Computed values

According to r2SCAN meta-GGA, Al replacing Ti in the TiN(001)/m-HfO2(010)/TiN(001) MIM stack (in the electrode's outer plane at interface 1, at a site bonded to 5 N + 1 O, 9.4×10¹³ per cm²) (remark: one site in one model; not checked against measurements) has a defect formation energy, Fermi level at that of the electrode, fcc Al and hcp Ti references of 1.47 eV.